DFT results

| Crystal | Symmetry | Functional | Remark | Result |
|---|---|---|---|---|
| orthorhombic Cu1 Pt1 W2 | Pmm2, #25 | r²SCAN | - | density of states within about 0.2 eV of the Fermi level 0.483 states/eV per atom; mean Fermi velocity 4.405 10⁵ m/s |
| tetragonal Pt1 V3 Zn8 | P4/mmm, #123 | GGA-PBE | not the ground state; doubtful | volume 14.2 Å³/atom |
| La2TiFeO6 | Fm-3m | LDA | - | theoretical band gap 0.00 eV |
| trigonal Al1 B1 P2 | P3m1, #156 | PET-MAD-S 1.6 (machine-learned potential) | without LO-TO splitting | highest zone-center phonon frequency 697 cm-1 |